Simulation summary

scalar-relativistic PBE0 predicts that an isolated pair of neutral Ru and Pd atoms (lowest electronic state found, relative to the separate atoms) (remark: not checked against measurements) has a pair interaction energy at an interatomic distance of 1.4 Å of 28.75 eV, a pair interaction energy at an interatomic distance of 1.5 Å of 17.30 eV, a pair interaction energy at an interatomic distance of 1.6 Å of 10.06 eV, a pair interaction energy at an interatomic distance of 1.8 Å of 2.678 eV, a pair interaction energy at an interatomic distance of 2 Å of -0.555 eV and a pair interaction energy at an interatomic distance of 2.2 Å of -1.528 eV.

transition-state theory on HSE06-D3(BJ)//r2SCAN+rVV10 gives the reaction O-GaEt2* + H2O → O-GaEt(OH)* + C2H6 (co-reactant's ligand exchange; following O-H* + GaEt3 → O-GaEt2* + C2H6; the grafted Ga is bonded to two O of the surface) on amorphous InGaZnO4 with 6.9 OH per nm² (1.16 nm² cell) (remark: r2SCAN+rVV10 missed its lab check on barriers; a lower path may exist; one patch of a glass that a learned potential made) a log rate (base 10, s⁻¹ per free site) with the gas at 1 Torr as the initial state, at 100 °C of -5.5, a log rate (base 10, s⁻¹ per free site) with the gas at 1 Torr as the initial state, at 200 °C of -4.0, a log rate (base 10, s⁻¹ per free site) with the gas at 1 Torr as the initial state, at 300 °C of -3.0 and a log rate (base 10, s⁻¹ per free site) with the gas at 1 Torr as the initial state, at 400 °C of -2.3.

PBEsol ΔSCF on r2SCAN+rVV10 geometries gives a Zn atom (in ClZn; bonded to Cl, and to 3 Cu of the surface) of reacted ZnCl2 (split into ClZn (on Cu) and Cl (on Cu)) on pristine Cu(111) (coverage = 1.14/nm2) (remark: its lab check passed, but had no case like this; its calibration, in a metal, may not carry over; other products may be lower) a Zn 2p3/2 core-electron binding energy (CEBE) from E<sub>F</sub> on a scale anchored to one measured line of 1021.38 eV.

LAK on r2SCAN geometries gives an In atom (neighbours O at 2.09, 2.14, 2.16, 2.17, 2.25 and 2.30 Å; nearest metal Zn at 2.91 Å; 4.92 Å from the defect) at an O vacancy (charge +1; the missing O was bonded to 2 In and 1 Ga; nearest metals In at 2.0 Å, In at 2.1 Å, Ga at 2.8 Å, Zn at 3.7 Å and Ga at 3.8 Å) in amorphous multicomponent oxide with In, Ga and Zn cations in a mole ratio of 2:1:1 (remark: not checked against measurements; a learned potential made the glass; the isotropic part lacks core polarization; this form is never the stable one in HSE06) a ¹¹⁵In isotropic hyperfine coupling constant of 17.3 MHz, a principal ¹¹⁵In hyperfine coupling constant of least magnitude of 16.3 MHz, a ¹¹⁵In hyperfine interaction along the principal axis of second-strongest coupling of 16.5 MHz and a principal value of A(¹¹⁵In) with the largest magnitude of 19.2 MHz.